Formula	Case	Method	Remark	Result
bare CoSi2(111), ending in a Si-Co-Si trilayer	Cl atom (in Cl3Mo; bonded to Mo, and to Si of the surface; one of 3 alike) of reacted MoCl5 (split into Cl3Mo (on Co and Si), Cl (on Co and Si) and Cl (on Si)), coverage 0.91 per nm²	r²SCAN ΔSCF on r²SCAN+rVV10 geometries	its lab check passed, but had no case like this; other products may be lower	Cl 2p3/2 binding energy (referenced to the Fermi level, calibrated to one measured line) 198.54 eV
α-cristobalite SiO₂(101) surface with 4.9 single silanol groups per nm²	Cl atom (in Cl2HHfSe; bonded to Hf; one of 2 alike) of the adsorbed product of the step O-HfCl3* + H2Se → O-HfCl2(SeH)* + HCl (earlier: HfCl4 binds at O-H and loses Cl as HCl), 0.61 nm⁻² coverage	r²SCAN ΔSCF on r²SCAN+rVV10 geometries	its lab check passed, but had no case like this; the product may have lower forms	chlorine 2p3/2 ionisation energy referred to the adsorbate-free surface's vacuum level after calibration against a single measured line 204.62 eV
clean Al(111) surface	Cl atom (bonded to Mo, and to Al of the surface; one of 2 alike) of intact adsorbed MoO2Cl2, 0.91 nm⁻² coverage	r²SCAN ΔSCF on r²SCAN+rVV10 geometries	its lab check passed, but had no case like this; partly dissociated, with a bond stretched by over 18%; at best metastable, as a reacted form is lower	Cl 2p3/2 binding energy (referenced to the Fermi level, calibrated to one measured line) 198.57 eV
clean Ta(110) surface	Cl atom (bonded to 3 Ta of the surface; Cl-surface Ta 2.52 to 2.72 Å) of reacted AlCl3 (split into Al (on Ta) and 3 × Cl (on Ta)), 0.81 nm⁻² coverage	RPBE ΔSCF on r²SCAN+rVV10 geometries	its lab check passed, but had no case like this; other products may be lower	Cl 2p3/2 binding energy (referenced to the Fermi level, calibrated to one measured line) 199.91 eV
clean (0001) face of Al₂O₃ in the alpha phase	Cl atom (bonded to Ta; Cl-Ta 2.44 Å) of intact adsorbed TaCl5, 0.73 nm⁻² coverage	HSE06 ΔSCF on r²SCAN+rVV10 geometries	its lab check passed, but had no case like this	chlorine 2p3/2 ionisation energy referred to the adsorbate-free surface's vacuum level after calibration against a single measured line 202.87 eV
gaseous tetrachlorooxomolybdenum (MoOCl4)	Cl atom (bonded to Mo; one of 4 alike), isolated molecule	HSE06 ΔSCF on r²SCAN+rVV10 geometries	its lab check passed, but lacked some of these elements	Cl 2p3/2 binding energy (referenced to the vacuum level, calibrated to one measured line) 205.84 eV; Cl 2p3/2 binding energy shift relative to Cl bonded to H in gas-phase HCl -1.55 eV
Mo(110) with half a monolayer of O adsorbed at three-fold hollows in a (2×1) pattern	Cl atom (bonded to 3 Mo of the surface) of reacted TaCl5 (split into Cl4Ta (on Mo and O) and Cl (on Mo)), 0.89 nm⁻² coverage	r²SCAN ΔSCF on r²SCAN+rVV10 geometries	its lab check passed, but had no case like this; other products may be lower	Cl 2p3/2 binding energy (referenced to the Fermi level, calibrated to one measured line) 198.88 eV
clean W(110) surface	Cl atom (in ClSi; bonded to Si) of the adsorbed product of the step SiH2Cl2 → SiH2Cl* + Cl*, 0.88 nm⁻² coverage	r²SCAN ΔSCF on r²SCAN+rVV10 geometries	its lab check passed, but had no case like this; the product may have lower forms	Cl 2p3/2 binding energy (referenced to the Fermi level, calibrated to one measured line) 199.42 eV
amorphous HfO₂ with 6.7 OH groups/nm²	Cl atom (bonded to Mo; accepting an H bond from O) of intact adsorbed MoO2Cl2, 0.84 nm⁻² coverage	HSE06 ΔSCF on r²SCAN+rVV10 geometries	its lab check passed, but had no case like this; one small patch, and a learned potential made the glass	chlorine 2p3/2 ionisation energy referred to the adsorbate-free surface's vacuum level after calibration against a single measured line 203.22 eV
bare (0001) β-Si₃N₄	Cl atom (bonded to Si of the surface) of reacted AlMe2Cl (split into Al (on N), 2 × CH3 (on Si) and Cl (on Si)), 0.67 nm⁻² coverage	HSE06 ΔSCF on r²SCAN+rVV10 geometries	its lab check passed, but had no case like this; the surface is metastable, as it has a lower form; other products may be lower	chlorine 2p3/2 ionisation energy referred to the adsorbate-free surface's vacuum level after calibration against a single measured line 205.05 eV
F–Si(100)(2×1) with one Si–F bond per dimer atom	Cl atom (in AlCl2; bonded to Al; Cl-Al 2.13 Å) of reacted AlCl3 (split into AlCl2F (with F from the slab, on F) and Cl (on Si)), 0.85 nm⁻² coverage	PBEsol ΔSCF on r²SCAN+rVV10 geometries	its lab check passed, but had no case like this; other products may be lower	chlorine 2p3/2 ionisation energy referred to the adsorbate-free surface's vacuum level after calibration against a single measured line 204.85 eV
bare Ge(100), with buckled dimers (p(2×2))	Cl atom (in Cl3Hf; bonded to Hf; Cl-Hf 2.29 Å) of the adsorbed product of the step HfCl4 → HfCl3* + Cl*, coverage 0.78 per nm²	PBEsol ΔSCF on r²SCAN+rVV10 geometries	its lab check passed, but had no case like this; the product may have lower forms; less sure, as electrons probably drifted into a level that the hole pulls down	chlorine 2p3/2 ionisation energy referred to the adsorbate-free surface's vacuum level after calibration against a single measured line 203.95 eV
hydroxylated anatase TiO₂(001) surface (4.7 terminal OH/nm²)	Cl atom (in ClMoO2; bonded to Mo) of the adsorbed product of the step O-H* + MoO2Cl2 → O-MoO2Cl* + HCl, 0.78 nm⁻² coverage	PBEsol ΔSCF on r²SCAN+rVV10 geometries	its lab check passed, but had no case like this; the real surface's full reconstruction is left out; the product may have lower forms	chlorine 2p3/2 ionisation energy referred to the adsorbate-free surface's vacuum level after calibration against a single measured line 204.68 eV
amorphous InGaZnO4 with 6.9 OH per nm²	Cl atom (bonded to Ga of the surface; accepting an H bond from O) of reacted TaCl5 (split into Cl4Ta (on In and O) and Cl (on Ga)), coverage 0.86 per nm²	r²SCAN ΔSCF on r²SCAN+rVV10 geometries	its lab check passed, but had no case like this; one small patch, and a learned potential made the glass; the surface is metastable, as it has a lower form; other products may be lower	chlorine 2p3/2 ionisation energy referred to the adsorbate-free surface's vacuum level after calibration against a single measured line 202.89 eV
OH/H-terminated Si₀.₅Ge₀.₅(100) (OH on Si and H on Ge of each dimer, alternating sides along the row)	Cl atom (in Cl3Hf; bonded to Hf; accepting an H bond from O; one of 3 alike) of the adsorbed product of the step O-H* + HfCl4 → O-HfCl3* + HCl, 0.82 nm⁻² coverage	PBEsol ΔSCF on r²SCAN+rVV10 geometries	its lab check passed, but had no case like this; one random arrangement of the alloy; the product may have lower forms	chlorine 2p3/2 ionisation energy referred to the adsorbate-free surface's vacuum level after calibration against a single measured line 204.42 eV
Ru(0001) with a quarter monolayer of atomic oxygen adsorbed at hcp hollows in a (2×2) arrangement	Cl atom (in Cl4Si2; bonded to Si, and to Ru of the surface; Cl-Si 2.21 Å, Cl-surface Ru 2.53 Å) of reacted Si2Cl6 (split into Cl4Si2 (on O and Ru) and 2 × Cl (on Ru)), 0.99 nm⁻² coverage	PBEsol ΔSCF on r²SCAN+rVV10 geometries	its lab check passed, but had no case like this; other products may be lower	Cl 2p3/2 binding energy (referenced to the Fermi level, calibrated to one measured line) 198.91 eV
p(2×2)-O/Ir(111) (0.25 ML, fcc hollow)	Cl atom (bonded to Al, and to Ir of the surface) of intact adsorbed AlCl3, 0.98 nm⁻² coverage	r²SCAN ΔSCF on r²SCAN+rVV10 geometries	its lab check passed, but had no case like this	Cl 2p3/2 binding energy (referenced to the Fermi level, calibrated to one measured line) 198.49 eV
bare NiSi(010), in the setting Pnma, whose b is the shortest axis	Cl atom (bonded to Si, and to Ni of the surface; one of 2 alike) of intact adsorbed SiCl4, coverage 0.89 per nm²	r²SCAN ΔSCF on r²SCAN+rVV10 geometries	its lab check passed, but had no case like this; the thin slab distorts; the surface is metastable, as it has a lower form; at best metastable, as a reacted form is lower	Cl 2p3/2 binding energy (referenced to the Fermi level, calibrated to one measured line) 198.44 eV
clean Cu(111) surface	Cl atom (bonded to 3 Cu of the surface; one of 2 alike) of the adsorbed product of the step MoO2Cl* → MoO2* + Cl* (earlier: MoO2Cl2 dissociates at its bond to Cl), 1.14 nm⁻² coverage	RPBE ΔSCF on r²SCAN+rVV10 geometries	its lab check passed, but had no case like this; the product may have lower forms	Cl 2p3/2 binding energy (referenced to the Fermi level, calibrated to one measured line) 198.29 eV
clean (110)-oriented NiAl surface	Cl atom (bonded to Ta) of intact adsorbed TaCl5, 1.08 nm⁻² coverage	RPBE ΔSCF on r²SCAN+rVV10 geometries	its lab check passed, but had no case like this; a charge-transfer final state, so the main line may lie higher	Cl 2p3/2 binding energy (referenced to the Fermi level, calibrated to one measured line) 197.73 eV
clean (101̄0)-oriented GaN surface	Cl atom (bonded to Ga of the surface) of reacted SiH2Cl2 (split into ClH2Si (on Ga and N) and Cl (on Ga)), 1.01 nm⁻² coverage	r²SCAN ΔSCF on r²SCAN+rVV10 geometries	its lab check passed, but had no case like this; other products may be lower	chlorine 2p3/2 ionisation energy referred to the adsorbate-free surface's vacuum level after calibration against a single measured line 203.74 eV
AlN(0001), with three F for every four top Al atoms	Cl atom (bonded to Al of the surface) of reacted AlCl3 (split into AlCl2 (on Al and F) and Cl (on Al)), coverage 1.00 per nm²	HSE06 ΔSCF on r²SCAN+rVV10 geometries	its lab check passed, but had no case like this; the slab has an unscreened polarization field; the slab's own field lowers the top's lines by roughly 0.55 eV against the substrate's; other products may be lower	chlorine 2p3/2 ionisation energy referred to the adsorbate-free surface's vacuum level after calibration against a single measured line 204.56 eV
clean (100)-oriented MgO surface	Cl atom (bonded to Zr, and to Mg of the surface; one of 4 alike) of intact adsorbed ZrCl4, 0.71 nm⁻² coverage	HSE06 ΔSCF on r²SCAN+rVV10 geometries	its lab check passed, but had no case like this; a bond of the surface opens	chlorine 2p3/2 ionisation energy referred to the adsorbate-free surface's vacuum level after calibration against a single measured line 203.42 eV
clean (110)-oriented RuAl surface	Cl atom (bonded to Si; one of 2 alike) of intact adsorbed Si2Cl6, 1.00 nm⁻² coverage	PBEsol ΔSCF on r²SCAN+rVV10 geometries	its lab check passed, but had no case like this; at best metastable, as a reacted form is lower; a charge-transfer final state, so the main line may lie higher	Cl 2p3/2 binding energy (referenced to the Fermi level, calibrated to one measured line) 200.40 eV